DFT results

B2 CoGa (Pm-3m) (ε_[001] = +2%, uniaxial) was studied in r2SCAN, where its wavenumber of the lowest-lying optical phonon at the Brillouin zone centre (negative if imaginary) equals 241.6 cm^-1. orthorhombic PtPd$_{2}$ (Cmcm) was studied in EAM (force field), where its wavenumber of the lowest-lying optical phonon at the Brillouin zone centre (negative if imaginary) equals 101.2 cm^-1. Within SevenNet-l3i5 (machine-learned potential), VRh2Ni (P4/mmm) (on the lattice of TiRh2Ni) is found to have a wavenumber of the lowest-lying optical phonon at the Brillouin zone centre (negative if imaginary) of 18.10 cm^-1. Within r2SCAN, LaCuGe2 (R-3m) is found to have a wavenumber of the lowest-lying optical phonon at the Brillouin zone centre (negative if imaginary) of 101.7 cm^-1, a basal-plane resistivity due to electron-phonon scattering at 300 K of 40.85 μΩ cm, a phonon-limited resistivity along the c axis at 300 K of 86.02 μΩ cm, a total EPC strength λ of 0.401 and an electron mean free path λ (300 K) of 8.432 nm. trigonal MgPd$_{3}$Ag$_{2}$ (P-3m1) was studied in EAM (force field), where its wavenumber of the lowest-lying optical phonon at the Brillouin zone centre (negative if imaginary) equals 56.10 cm^-1. Within r2SCAN, orthorhombic RuRhAl (Cmcm) is found to have a wavenumber of the lowest-lying optical phonon at the Brillouin zone centre (negative if imaginary) of -80.08 cm^-1. Within PET-OMat-S (machine-learned potential), hexagonal IrGe$_{2}$ (P6/mmm) is found to have a wavenumber of the lowest-lying optical phonon at the Brillouin zone centre (negative if imaginary) of -102.3 cm^-1. Within r2SCAN, VPd3 (Pm-3m) (+1.6% biaxial strain in the (111) plane) (remark: not the ground state) is found to have a wavenumber of the lowest-lying optical phonon at the Brillouin zone centre (negative if imaginary) of 119.9 cm^-1. tetragonal dizirconium silicide (I4/mcm) (biaxially strained by -0.8% in the (001) plane) was studied in PBEsol, where its wavenumber of the lowest-lying optical phonon at the Brillouin zone centre (negative if imaginary) equals 148.9 cm^-1. cubic ScRhNiHg (F-43m) was studied in PBEsol, where its wavenumber of the lowest-lying optical phonon at the Brillouin zone centre (negative if imaginary) equals 137.3 cm^-1. orthorhombic Fe$_{3}$NiCo$_{2}$ (Cmmm) was studied in PBEsol, where its wavenumber of the lowest-lying optical phonon at the Brillouin zone centre (negative if imaginary) equals 120.1 cm^-1. L12 CrPd3 (Pm-3m) (+4.5% shear strain between [110] and [001]) was studied in HSE06 (remark: not the ground state), where its wavenumber of the lowest-lying optical phonon at the Brillouin zone centre (negative if imaginary) equals 124.9 cm^-1. Within r2SCAN, rhombohedral Ba$_{2}$BiTaO$_{6}$ (R-3) (5 GPa) is found to have a wavenumber of the lowest-lying optical phonon at the Brillouin zone centre (negative if imaginary) of 28.22 cm^-1, a mean high-frequency relative permittivity of 5.146, a mean long-wavelength refractive index of 2.268 and a birefringence n$_{∥}$ − n$_{⊥}$ relative to the optic axis of -0.024. Within MACE-MPA-0 (machine-learned potential), orthorhombic CoNi$_{4}$ (Immm) is found to have a wavenumber of the lowest-lying optical phonon at the Brillouin zone centre (negative if imaginary) of 124.9 cm^-1. Within BEEF-vdW, ZrSeTe (P-3m1) is found to have a wavenumber of the lowest-lying optical phonon at the Brillouin zone centre (negative if imaginary) of 14.70 cm^-1. Zn2Si2PAs3 (C2) was studied in PBEsol, where its wavenumber of the lowest-lying optical phonon at the Brillouin zone centre (negative if imaginary) equals 77.32 cm^-1. Within AM05, MoMn2Al (Fm-3m) is found to have a wavenumber of the lowest-lying optical phonon at the Brillouin zone centre (negative if imaginary) of 199.0 cm^-1. Mg2CdZnO4 (P-4m2) was studied in PBEsol, where its wavenumber of the lowest-lying optical phonon at the Brillouin zone centre (negative if imaginary) equals 76.20 cm^-1, its mean high-frequency relative permittivity equals 4.192 and its mean long-wavelength refractive index equals 2.047. Within HSE06, trigonal Ga$_{2}$AlBP$_{4}$ (P3m1) is found to have a wavenumber of the lowest-lying optical phonon at the Brillouin zone centre (negative if imaginary) of 73.24 cm^-1. Y2IrNi3 (R-3m) was studied in PET-OMat-S (machine-learned potential), where its wavenumber of the lowest-lying optical phonon at the Brillouin zone centre (negative if imaginary) equals 99.19 cm^-1. Na2SrSnTe4 (I-42m) was studied in PBEsol, where its wavenumber of the lowest-lying optical phonon at the Brillouin zone centre (negative if imaginary) equals 42.12 cm^-1. rhombohedral Pd$_{2}$CuSn$_{4}$ (R-3m) (1 GPa) was studied in PET-OMAD-S (machine-learned potential), where its wavenumber of the lowest-lying optical phonon at the Brillouin zone centre (negative if imaginary) equals 59.88 cm^-1. orthorhombic ordered GaAs$_{0.75}$Sb$_{0.25}$ (Amm2) was studied in PBEsol, where its wavenumber of the lowest-lying optical phonon at the Brillouin zone centre (negative if imaginary) equals 44.66 cm^-1, its average lattice thermal conductivity at 300 K equals 20.51 W/mK and its direction-averaged lattice contribution to the thermal conductivity at 300 K with every element isotopically pure equals 20.85 W/mK. La2CdCu (P4/mmm) (on the lattice of La2AgCu) was studied in PET-OMat-S (machine-learned potential), where its wavenumber of the lowest-lying optical phonon at the Brillouin zone centre (negative if imaginary) equals 69.68 cm^-1. Within LDA, CsInI2 (R-3m) is found to have a wavenumber of the lowest-lying optical phonon at the Brillouin zone centre (negative if imaginary) of 47.62 cm^-1. Within PET-OMAD-S (machine-learned potential), monoclinic WRuSiGe$_{3}$ (Cm) is found to have a wavenumber of the lowest-lying optical phonon at the Brillouin zone centre (negative if imaginary) of 111.5 cm^-1. Ti2VSi2 (P4/mbm) (+1% uniaxial strain along [110]) was studied in MACE-MPA-0 (machine-learned potential), where its wavenumber of the lowest-lying optical phonon at the Brillouin zone centre (negative if imaginary) equals 120.6 cm^-1. ZrTi3Ge2 (I4mm) was studied in PET-MAD-S 1.6 (machine-learned potential), where its wavenumber of the lowest-lying optical phonon at the Brillouin zone centre (negative if imaginary) equals 107.7 cm^-1. Within PBEsol, SrO3 (Aea2) (at 10 GPa) is found to have a wavenumber of the lowest-lying optical phonon at the Brillouin zone centre (negative if imaginary) of 52.59 cm^-1, a mean high-frequency relative permittivity of 3.302 and a mean long-wavelength refractive index of 1.817. Within MACE-MPA-0 (machine-learned potential), monoclinic Ga$_{2}$Al$_{2}$N$_{3}$P (Cm) is found to have a wavenumber of the lowest-lying optical phonon at the Brillouin zone centre (negative if imaginary) of 127.1 cm^-1. Pd4PtAg4 (I4/mmm) (+2% uniaxial strain along [001]) was studied in PET-OMat-S (machine-learned potential), where its wavenumber of the lowest-lying optical phonon at the Brillouin zone centre (negative if imaginary) equals 92.61 cm^-1. ZrTe (P-6m2) was studied in PET-MAD-S 1.6 (machine-learned potential), where its wavenumber of the lowest-lying optical phonon at the Brillouin zone centre (negative if imaginary) equals 203.6 cm^-1.